First-principles data

compound  space group  system  functional  remark  interstitial He–vacancy binding energy without zero-point correction (positive = attractive) [eV]  interstitial He–vacancy binding energy including zero-point energy (positive = attractive) [eV]
NbAl3  I4/mmm  He bound to the Al vacancy, minimum-energy Al position, He coordination: 4 Nb + 8 Al  r2SCAN meta-GGA  not checked against measurements  2.41  2.46
Ni3Si  Pm-3m  He trapped at a vacancy of Si, He next to 12 Ni  r2SCAN meta-GGA  not checked against measurements  3.52  3.55
TiAl3  I4/mmm  He bound to the Al vacancy, minimum-energy Al position, He coordination: 4 Ti + 8 Al  r2SCAN meta-GGA  not checked against measurements  2.57  2.62